{"formula": "Y4PdZn2Al", "case": "thin (10-10)-oriented layer, ≈7-Å-thick layer, film plane {211} in the underlying cubic frame, outermost Al exchanged for In", "xc": "DFT-PBEsol", "mean distance to the nearest neighbour [Å]": 2.910, "height between the outermost atoms [Å]": 5.998, "distance from a replaced site to the nearest atom of the rest of the film [Å]": 3.113}
{"formula": "RhCo3", "sg": "P6_3/mmc, No. 194", "xc": "MACE-MPA-0 (machine-learned potential)", "remark": "without LO-TO splitting", "highest zone-center phonon [cm⁻¹]": 242}
{"formula": "ordered Ta0.25Nb0.75Pt3", "sg": "Fmm2, No. 42", "xc": "DFT-PBEsol", "density of states within about 0.4 eV of the Fermi level [states/eV per atom]": 0.581, "energy of mixing from TaPt3 and NbPt3 in the Pmmn structure [meV/atom]": -0.211}
{"formula": "AgSnSb", "sg": "F-43m, No. 216", "xc": "HISS", "volume [Å³ per atom]": 26}
{"formula": "(010) PdAu6In2 surface", "sg": "C2/m, No. 12", "case": "t_film = 6.2 Å", "xc": "HSEsol", "density of states within about 0.2 eV of the Fermi level [states/eV per atom]": 0.219}
{"formula": "Zn4HfSnO8", "sg": "P2/m, No. 10", "case": "F atom occupying an O lattice site (next to 2 Sn and 2 Zn), 1 out of 16", "xc": "SevenNet-l3i5 (machine-learned potential)", "substitution energy [eV]": 0.1}
{"formula": "(110) WVO4 surface", "sg": "I4_1md, No. 109", "case": "t_film = 7.1 Å", "xc": "DFT-r2SCAN", "surface energy [J/m²]": 1.3}
{"formula": "Zr5Sn3Si", "sg": "P6_3/mcm, No. 193", "case": "Ga atom occupying a Si lattice site, 1 out of 4", "xc": "SevenNet-l3i5 (machine-learned potential)", "substitution energy [eV]": 0.4}